Q: What does unimolecular rate theory on r²SCAN-D4//PBE0-D3(BJ) give for gaseous AlH2(N(CH3)2) (10 Pa in 100 Pa of N2) (remark: the same calculation in ωB97M-V missed its lab check on main-group rates)?
A: The base-10 logarithm of the total one-step unimolecular dissociation rate in s⁻¹ at 100 °C is -9.8, the base-10 logarithm of the total one-step unimolecular dissociation rate in s⁻¹ at 200 °C is -4.1, the base-10 logarithm of the total one-step unimolecular dissociation rate in s⁻¹ at 300 °C is -0.7, the base-10 logarithm of the total one-step unimolecular dissociation rate in s⁻¹ at 400 °C is 1.5 and the T(k_tot = 0.01 s⁻¹) for one-step unimolecular decomposition is 255 °C.

Task: estimate the unimolecular rate theory on PBE0-D3(BJ) result for gaseous Al(N(CH3)2)2(acac) (10 Pa in 100 Pa of N2, acac: acetylacetonate) (remark: the same calculation in ωB97M-V missed its lab check on main-group rates).
Answer: base-10 logarithm of the total one-step unimolecular dissociation rate in s⁻¹ at 100 °C -7.2, base-10 logarithm of the total one-step unimolecular dissociation rate in s⁻¹ at 200 °C -1.7, base-10 logarithm of the total one-step unimolecular dissociation rate in s⁻¹ at 300 °C 1.4, base-10 logarithm of the total one-step unimolecular dissociation rate in s⁻¹ at 400 °C 3.1 and T(k_tot = 0.01 s⁻¹) for one-step unimolecular decomposition 195 °C

Task: estimate the unimolecular rate theory on PBE0-D3(BJ) result for gaseous Al(N(CH3)2)2(Me-amd) (10 Pa in 100 Pa of N2, Me-amd: N,N'-dimethylacetamidinate) (remark: the same calculation in ωB97M-V missed its lab check on main-group rates).
Answer: base-10 logarithm of the total one-step unimolecular dissociation rate in s⁻¹ at 100 °C -13.5, base-10 logarithm of the total one-step unimolecular dissociation rate in s⁻¹ at 200 °C -6.9, base-10 logarithm of the total one-step unimolecular dissociation rate in s⁻¹ at 300 °C -3.6, base-10 logarithm of the total one-step unimolecular dissociation rate in s⁻¹ at 400 °C -1.3 and T(k_tot = 0.01 s⁻¹) for one-step unimolecular decomposition 365 °C

Q: What does unimolecular rate theory on r²SCAN-D4//PBE0-D3(BJ) give for gaseous AlHCl2 (10 Pa in 100 Pa of N2) (remark: the same calculation in ωB97M-V missed its lab check on main-group rates)?
A: The base-10 logarithm of the total one-step unimolecular dissociation rate in s⁻¹ at 100 °C is -25.8, the base-10 logarithm of the total one-step unimolecular dissociation rate in s⁻¹ at 200 °C is -17.9, the base-10 logarithm of the total one-step unimolecular dissociation rate in s⁻¹ at 300 °C is -12.8, the base-10 logarithm of the total one-step unimolecular dissociation rate in s⁻¹ at 400 °C is -9.3 and the T(k_tot = 0.01 s⁻¹) for one-step unimolecular decomposition is 800 °C.

Task: estimate the unimolecular rate theory on CCSD(T)//PBE0-D3(BJ) result for gaseous SiH3CH3 (10 Pa in 100 Pa of N2) (remark: the same calculation in ωB97M-V missed its lab check on main-group rates).
Answer: base-10 logarithm of the total one-step unimolecular dissociation rate in s⁻¹ at 100 °C -22.3, base-10 logarithm of the total one-step unimolecular dissociation rate in s⁻¹ at 200 °C -14.6, base-10 logarithm of the total one-step unimolecular dissociation rate in s⁻¹ at 300 °C -9.5, base-10 logarithm of the total one-step unimolecular dissociation rate in s⁻¹ at 400 °C -6.0 and T(k_tot = 0.01 s⁻¹) for one-step unimolecular decomposition 565 °C

Q: What does unimolecular rate theory on CCSD(T)//PBE0-D3(BJ) give for gaseous Zn(C2H5)(hfac) (10 Pa in 100 Pa of N2, hfac: hexafluoroacetylacetonate) (remark: the same calculation in ωB97M-V missed its lab check on main-group rates)?
A: The base-10 logarithm of the total one-step unimolecular dissociation rate in s⁻¹ at 100 °C is -15.2, the base-10 logarithm of the total one-step unimolecular dissociation rate in s⁻¹ at 200 °C is -9.3, the base-10 logarithm of the total one-step unimolecular dissociation rate in s⁻¹ at 300 °C is -5.5, the base-10 logarithm of the total one-step unimolecular dissociation rate in s⁻¹ at 400 °C is -2.6 and the T(k_tot = 0.01 s⁻¹) for one-step unimolecular decomposition is 425 °C.

Task: estimate the unimolecular rate theory on PBE0-D3(BJ) result for gaseous Mo((CH3)3CN)2(N(CH3)2)2 (10 Pa in 100 Pa of N2) (remark: the same calculation in ωB97M-V missed its lab check on main-group rates).
Answer: base-10 logarithm of the total one-step unimolecular dissociation rate in s⁻¹ at 100 °C -11.5, base-10 logarithm of the total one-step unimolecular dissociation rate in s⁻¹ at 200 °C -5.2, base-10 logarithm of the total one-step unimolecular dissociation rate in s⁻¹ at 300 °C -2.0, base-10 logarithm of the total one-step unimolecular dissociation rate in s⁻¹ at 400 °C 0.5 and T(k_tot = 0.01 s⁻¹) for one-step unimolecular decomposition 300 °C

Task: estimate the unimolecular rate theory on r²SCAN-D4//PBE0-D3(BJ) result for gaseous Zr(CH3)2Cp2 (10 Pa in 100 Pa of N2) (remark: the same calculation in ωB97M-V missed its lab check on main-group rates; faster routes may be missing).
Answer: base-10 logarithm of the total one-step unimolecular dissociation rate in s⁻¹ at 100 °C -8.9, base-10 logarithm of the total one-step unimolecular dissociation rate in s⁻¹ at 200 °C -4.4, base-10 logarithm of the total one-step unimolecular dissociation rate in s⁻¹ at 300 °C -1.5, base-10 logarithm of the total one-step unimolecular dissociation rate in s⁻¹ at 400 °C 0.7 and T(k_tot = 0.01 s⁻¹) for one-step unimolecular decomposition 280 °C

Task: estimate the unimolecular rate theory on ωB97M-V//PBE0-D3(BJ) result for gaseous AlH3 (10 Pa in 100 Pa of N2) (remark: this method missed its lab check on main-group rates).
Answer: base-10 logarithm of the total one-step unimolecular dissociation rate in s⁻¹ at 100 °C -26.8, base-10 logarithm of the total one-step unimolecular dissociation rate in s⁻¹ at 200 °C -18.8, base-10 logarithm of the total one-step unimolecular dissociation rate in s⁻¹ at 300 °C -13.6 and base-10 logarithm of the total one-step unimolecular dissociation rate in s⁻¹ at 400 °C -10.0

Task: estimate the unimolecular rate theory on r²SCAN-D4//PBE0-D3(BJ) result for gaseous AlH2(dmap) (10 Pa in 100 Pa of N2, dmap: 1-dimethylamino-2-propoxide) (remark: the same calculation in ωB97M-V missed its lab check on main-group rates).
Answer: base-10 logarithm of the total one-step unimolecular dissociation rate in s⁻¹ at 100 °C -16.2, base-10 logarithm of the total one-step unimolecular dissociation rate in s⁻¹ at 200 °C -9.9, base-10 logarithm of the total one-step unimolecular dissociation rate in s⁻¹ at 300 °C -5.5, base-10 logarithm of the total one-step unimolecular dissociation rate in s⁻¹ at 400 °C -1.9 and T(k_tot = 0.01 s⁻¹) for one-step unimolecular decomposition 395 °C

Task: estimate the unimolecular rate theory on CCSD(T)//PBE0-D3(BJ) result for gaseous Al(N(CH3)2)2(CH3) (10 Pa in 100 Pa of N2) (remark: the same calculation in ωB97M-V missed its lab check on main-group rates).
Answer: base-10 logarithm of the total one-step unimolecular dissociation rate in s⁻¹ at 100 °C -12.3, base-10 logarithm of the total one-step unimolecular dissociation rate in s⁻¹ at 200 °C -7.0, base-10 logarithm of the total one-step unimolecular dissociation rate in s⁻¹ at 300 °C -3.5, base-10 logarithm of the total one-step unimolecular dissociation rate in s⁻¹ at 400 °C -1.0 and T(k_tot = 0.01 s⁻¹) for one-step unimolecular decomposition 355 °C

Q: What does unimolecular rate theory on ωB97M(2)//PBE0-D3(BJ) give for gaseous AlH2F (10 Pa in 100 Pa of N2) (remark: the same calculation in ωB97M-V missed its lab check on main-group rates)?
A: The base-10 logarithm of the total one-step unimolecular dissociation rate in s⁻¹ at 100 °C is -35.0, the base-10 logarithm of the total one-step unimolecular dissociation rate in s⁻¹ at 200 °C is -25.2, the base-10 logarithm of the total one-step unimolecular dissociation rate in s⁻¹ at 300 °C is -18.8 and the base-10 logarithm of the total one-step unimolecular dissociation rate in s⁻¹ at 400 °C is -14.3.

Q: What does unimolecular rate theory on CCSD(T)//PBE0-D3(BJ) give for gaseous Al(C2H5)2(acac) (10 Pa in 100 Pa of N2, acac: acetylacetonate) (remark: the same calculation in ωB97M-V missed its lab check on main-group rates)?
A: The base-10 logarithm of the total one-step unimolecular dissociation rate in s⁻¹ at 100 °C is -18.9, the base-10 logarithm of the total one-step unimolecular dissociation rate in s⁻¹ at 200 °C is -12.0, the base-10 logarithm of the total one-step unimolecular dissociation rate in s⁻¹ at 300 °C is -7.1, the base-10 logarithm of the total one-step unimolecular dissociation rate in s⁻¹ at 400 °C is -3.2 and the T(k_tot = 0.01 s⁻¹) for one-step unimolecular decomposition is 435 °C.

Q: What does unimolecular rate theory on r²SCAN-D4//PBE0-D3(BJ) give for gaseous Al(CH2CHCH2)(N(CH3)2)2 (10 Pa in 100 Pa of N2) (remark: the same calculation in ωB97M-V missed its lab check on main-group rates)?
A: The base-10 logarithm of the total one-step unimolecular dissociation rate in s⁻¹ at 100 °C is -7.4, the base-10 logarithm of the total one-step unimolecular dissociation rate in s⁻¹ at 200 °C is -3.1, the base-10 logarithm of the total one-step unimolecular dissociation rate in s⁻¹ at 300 °C is -0.3, the base-10 logarithm of the total one-step unimolecular dissociation rate in s⁻¹ at 400 °C is 1.7 and the T(k_tot = 0.01 s⁻¹) for one-step unimolecular decomposition is 235 °C.

Task: estimate the unimolecular rate theory on PBE0-D3(BJ) result for gaseous RhO2 (10 Pa in 100 Pa of N2) (remark: the same calculation in ωB97M-V missed its lab check on main-group rates).
Answer: base-10 logarithm of the total one-step unimolecular dissociation rate in s⁻¹ at 100 °C -31.1, base-10 logarithm of the total one-step unimolecular dissociation rate in s⁻¹ at 200 °C -22.6, base-10 logarithm of the total one-step unimolecular dissociation rate in s⁻¹ at 300 °C -17.1 and base-10 logarithm of the total one-step unimolecular dissociation rate in s⁻¹ at 400 °C -13.2

Q: What does unimolecular rate theory on ωB97M-V//PBE0-D3(BJ) give for gaseous Al(C2H5)2(CH3O) (10 Pa in 100 Pa of N2) (remark: this method missed its lab check on main-group rates)?
A: The base-10 logarithm of the total one-step unimolecular dissociation rate in s⁻¹ at 100 °C is -9.0, the base-10 logarithm of the total one-step unimolecular dissociation rate in s⁻¹ at 200 °C is -4.4, the base-10 logarithm of the total one-step unimolecular dissociation rate in s⁻¹ at 300 °C is -1.4, the base-10 logarithm of the total one-step unimolecular dissociation rate in s⁻¹ at 400 °C is 0.7 and the T(k_tot = 0.01 s⁻¹) for one-step unimolecular decomposition is 275 °C.